At the DFT (PBE) level, N substituting for O (site 3 of 3) in KLaTi2O6 (Amm2) (1 in 18) (remark: doubtful) shows a maximum local spin moment of 0.481 μB.